| compound | symmetry | system | method | remark | result |
|---|---|---|---|---|---|
| gas-phase reaction SiCl(CH3)3 + CH3OH → SiCl(CH3)2(OCH3) + CH4 | - | - | ωB97X-D3(BJ) | - | change in entropy from reactants to products at 298 K and 1 bar -10.8 J/(mol K); ZPE contribution to the enthalpy of reaction -1.6 kJ/mol |
| gaseous Mo(CO)2(N2) | - | name: dicarbonyl(dinitrogen)molybdenum | r2SCAN-D4//ωB97X-D3(BJ) | not checked against measurements; a ground state's spin is unsure | adiabatic ionisation energy 7.87 eV |
| WSi2 | I4/mmm | C11b structure, uniaxial [100] tension superimposed on a constant hydrostatic tensile stress of 2 GPa, other stress components relaxed, stress and strain relative to the hydrostatic state | r²SCAN | past the first instability in r2SCAN | deformation enthalpy at 15% elongation 285.7 meV atom⁻¹; deformation enthalpy at 15.6% elongation 305.9 meV atom⁻¹; deformation enthalpy at 16.2% elongation 325.1 meV atom⁻¹; deformation enthalpy at 16.9% elongation 344.7 meV atom⁻¹; deformation enthalpy at 17.5% elongation 363.4 meV atom⁻¹ |
| adsorbate-free Rh (111) facet | - | Cl atom (bonded to 3 Rh of the surface; one of 2 alike) of reacted InCl3 (split into ClIn (on Rh) and 2 × Cl (on Rh)), adsorbed at a surface density of 1.01 × 10¹⁴ per cm² | r2SCAN ΔSCF on r2SCAN+rVV10 geometries | not checked against measurements; other products may be lower | Cl 2p3/2 BE shift (after adding the work function of the surface without adsorbates, reference: Cl attached to In in InCl3 vapor) -2.16 eV; Cl 2p3/2 CLS in the initial-state approximation, relative to Cl bonded to In in gas-phase InCl3, after addition of the adsorbate-free slab's work function 1.06 eV; final-state contribution to the Cl 2p3/2 core-level shift relative to Cl bonded to In in gas-phase InCl3, with the work function of the adsorbate-free surface added -3.22 eV |
| β-SiC | - | Li(Si) | HSE | - | zero-phonon line (ZPL) for hole capture at q = -1 1.22 eV; reorganization energy for hole capture by the q = -1 defect 0.36 eV; average phonon energy for hole capture in charge state -1 74 meV; lower-bound Huang-Rhys factor for capture of a hole by the defect with charge -1 4.8; classical nonradiative hole-trapping barrier (defect charge -1 before capture) 0.52 eV; emission maximum assuming radiative hole capture by a center of charge -1 0.86 eV |
| process OsO2F(g) + e⁻ → OsO2(g) + F⁺(g) + 2e⁻ | - | - | PBE0-D3(BJ)//ωB97X-D3(BJ) | not checked against measurements | thermochemical onset at 0 K 22.38 eV |
| diamond cubic Si | Fd-3m | Zn on Si's site next to a vacancy of Si, charge -1, spin 1/2, about Cs symmetry, nucleus: Si with 4 Si at 2.35 to 2.36 Å, 3.98 Å from the atom with the most spin, mean of 2 alike | r2SCAN on HSE06 geometries | - | Voronoi spin population of the atom 0.021 electrons |
| reaction Ir(MeCp)(chd)* → Ir(cyclo[CH2CHCHCHCHCH])(MeCp)* + H* on Ir(211) | - | chd: 1,3-cyclohexadiene | RPBE//rev-vdW-DF2 | DFT didn't follow the whole path | energy barrier for the surface reaction from the adsorbed initial state 0.99 eV; saddle-point energy with respect to the gaseous reactant -0.96 eV |
| amorphous In-Zn-O with In:Zn = 1:3 | - | O atom (bonded to 3 In and 1 Zn; 3.41 Å from the defect) at interstitial H (charge -1; as H on metal; nearest metals Zn at 1.6 Å, Zn at 1.9 Å, In at 2.9 Å, Zn at 3.0 Å and Zn at 3.0 Å) | HSE06 on r2SCAN geometries | such values missed their lab check; a learned potential made the glass; usually not the lowest form at this charge | ¹⁷O QCC (C_Q) 4.46 MHz |
| the reaction CH3C(O)NC* → CH3CO* + CN* on Ru(0001) | - | - | RPBE//rev-vdW-DF2 | not checked against measurements | ΔE of reaction with adsorbates at infinite separation 0.25 eV |
| Sc-doped wurtzite GaN (25% of cations replaced), dopants in full columns along [0001] | - | Ga36Sc12N48 cell relaxed to zero stress, spatially uniform P reversal passing through the layered hexagonal configuration | GGA-PBEsol | - | Psp (half the switching charge along c) 121.0 μC/cm2 |
| CaPdPb | Pnma | structure optimized with r2SCAN, axes chosen so that c > a > b | PBEsol + Boltzmann transport with a constant mean free path | the same calculation in r2SCAN missed its lab check | Hall carrier concentration nH at 295 K (from the magnitude of the mean RH) 3.43 ×10²² cm⁻³; μ_Hall/ℓ (T = 295 K, MFP ℓ in nm) 0.942 cm2/V·s |